r²SCAN run on amorphous InGaZnO4 (cooled at 270 K/ps), Ga atom (bonded to 4 O; 2.75 Å from the defect) at interstitial H (charge -1; as H on metal; nearest metals Zn at 1.7 Å, In at 1.9 Å, Zn at 2.6 Å, Ga at 2.8 Å and Ga at 3.0 Å) (remark: not checked against measurements; a learned potential made the glass; usually not the lowest form at this charge; without the cell's charged background, about 0.2 eV higher per unit of positive charge; with the core hole its sign may differ) finished: initial-state Ga 1s core-level shift (CLS) from the mean Ga binding energy in the defect-free film = -0.14 eV, initial-state ΔBE(Ga 1s) vs. the same atom without the defect = -0.15 eV